rVV10 gives monoclinic ReWS3Te (space group P21/m, monoclinic) a density of states within about 0.4 eV of the Fermi level of 0.407 states/eV per atom, a shear modulus (Hill average) of 26.80 GPa, a Young's modulus (Hill average) of 67.51 GPa and a Poisson's ratio (Hill average) of 0.260.

GGA-PBEsol predicts that Mg2SSe (space group R-3m) has an elastic constant C33 of 135.8 GPa, an elastic constant C44 of 49.80 GPa, a Poisson's ratio (Hill average) of 0.221, a longitudinal speed of sound in a polycrystal of 6.229 km/s, a transverse speed of sound in a polycrystal of 3.727 km/s and an elastic Debye temperature of 462.1 K.

GGA-PBE predicts that C1b PtMnSb has a net magnetic moment of 1.34 μB per atom. Measurements on PtMnSb (F-43m) find a saturation moment per atom of 1.33 μB (C1_b half-Heusler).

GGA-PBEsol gives orthorhombic W3TaC2N2 (space group Pmm2, orthorhombic) (biaxially strained by +1% in the (001) plane) a density of states within about 0.2 eV of the Fermi level of 0.217 states/eV per atom, an energy relative to the unstrained cell of 5.633 meV/atom and a mean in-plane stress, positive in tension of 8.829 GPa.

GGA-PBEsol gives monoclinic SnPb4Te5 (space group C2/m, monoclinic) (biaxially strained by +1% in the (100) plane, cell otherwise fixed) an energy relative to the unstrained cell of 2.053 meV/atom and a mean in-plane stress, positive in tension of 1.011 GPa.

GGA-PBE gives hexagonal TiSiC2 (space group P63mc, hexagonal) a formation energy of -0.14 eV per atom.

revPBE gives cubic TiBaO3 ([111] axis strained uniaxially by -3.6%) an energy relative to the unstrained cell of 16.11 meV/atom and a uniaxial stress, positive in tension of -10.90 GPa.

GGA-PBE gives SnOS (space group P213) (remark: doubtful) a shear modulus (Hill average) of 11.64 GPa, a Young's modulus (Hill average) of 33.46 GPa, an elastic constant C11 of 103.8 GPa, an elastic constant C12 of 81.71 GPa, an elastic constant C44 of 12.07 GPa and a Poisson's ratio (Hill average) of 0.437.

GGA-PBEsol gives monoclinic GeHf2N4 (space group Pm, monoclinic) (remark: doubtful) a hole mass (harmonic mean over directions) of 2.027 m_e.

r2SCAN+SOC predicts that tetragonal ordered Hf0.5Ti0.5O2 (space group P-4m2, tetragonal) (lattice parameters set to HfZrO4 values) (remark: without LO-TO splitting) has a highest zone-center phonon frequency of 632 cm⁻¹.

MACE-MPA-0 (machine-learned potential) predicts that Fe4Co3Pt (space group Cmmm) (+2% uniaxial strain along [010], other dimensions held) has an energy relative to the unstrained cell of 3.939 meV/atom and a uniaxial stress, positive in tension of 4.988 GPa.

MACE-MPA-0 (machine-learned potential) predicts that tetragonal MgSn3O4 (space group P4mm, tetragonal) (remark: doubtful: it includes the strain energy of another functional's geometry) has a formation energy of -1.64 eV per atom.